First-principles data

[MACE-MPA-0 (machine-learned potential)] La2AgIn3 (P3m1), at 1.5 GPa: lowest optical phonon at the zone centre (negative if imaginary) = 65.84 cm⁻¹
[DFT (PBEsol)] wurtzite-stannite Cu2ZnSiS4, +0.75% uniaxial deformation along [001]: energy relative to the unstrained cell = 0.462 meV/atom, uniaxial stress, positive in tension = 1.115 GPa
[HSE06 hybrid DFT] PrMn2Ge2 (I4/mmm): theoretical band gap = 0.00 eV
[r2SCAN meta-GGA] MgY2B6 (P6/mmm, No. 191): density = 4.320 g/cm³, mean distance to the nearest neighbour = 2.121 Å, lattice constant a = 5.595 Å, lattice constant c = 3.785 Å, mean distance from the Y site to its 12 nearest neighbours = 2.661 Å
[r2SCAN meta-GGA] Ca6ZrSe8 (Fm-3m, No. 225): lattice constant a = 11.78 Å, density = 3.916 g/cm³, mean distance to the nearest neighbour = 2.847 Å, shortest distance from Zr to its first shell of neighbours = 2.735 Å, longest distance from Zr to its first shell of neighbours = 2.735 Å
[DFT (PBEsol)] ordered Ga0.25Sc0.25Al0.5N (Cm, No. 8) (remark: without LO-TO splitting): top optical phonon = 709 cm⁻¹
[HSE06 hybrid DFT] Si4GeSn3 (Pmm2), +1.6% biaxial strain in the (010) plane, other dimensions held: energy relative to the unstrained cell = 6.853 meV/atom, mean in-plane stress, positive in tension = 2.590 GPa
[r2SCAN meta-GGA] Zr8In (I4/mmm, No. 139), lattice fixed to that of Ti8In: theoretical band gap = 0.00 eV